At the PBEsol level, Cd$_6$Zn$_4$S$_6$TeSe$_3$ (P1) shows a density of 5.131 g/cm³, a mean distance to the nearest neighbour of 2.438 Å, a lattice constant a of 7.018 Å, a lattice constant b of 8.168 Å, a lattice constant c of 9.235 Å and a mean distance from Se to its 4 nearest neighbours of 2.591 Å.

At the PBEsol level, a neutral S vacancy in Al3S4 (Fd-3m) (56-atom cell) shows a mean outward shift of the defect site's first shell of neighbours of -0.610 Å and a largest shift of a host atom of 1.589 Å.

According to RPBE, the (001) surface of BaSeS3 (P21/m) (13.6 Å film) has an ionization energy of 4.8 eV.

According to LDA, a neutral germanium-on-silicon antisite defect (next to 3 Ge, 2 Si and 5 W) in WGeSi (Fmm2) (vs. pure elements, 27 atoms/cell) (remark: doubtful: it includes the strain energy of another functional's geometry) has a defect formation energy of 0.5 eV.

At the PBEsol level, the (001) surface of Sc2GaN3 (I4/mmm) (13.2 Å film) shows an ionization energy of 3.5 eV.

According to r2SCAN, lanthanum on the zirconium site in ordered Hf$_{0.5}$Zr$_{0.5}$O$_2$ (Cmmm) (1/4 substitution) has a lattice constant a of 6.880 Å, a lattice constant b of 6.943 Å, a lattice constant c of 3.315 Å, a mean distance from the doped site to its 6 nearest neighbours of 2.336 Å and a change in volume per atom of 4.408 %.

According to HSE06@PBE, a sheet of InGaSeTe (P3m1) (2 layers) has a calculated band gap of 1.0 eV.

At the MACE-MPA-0 (machine-learned potential) level, the titanium molybdenum nitride TiMo$_3$N$_4$ (P6$_3$/mmc) shows a volume of 10 Å³/atom.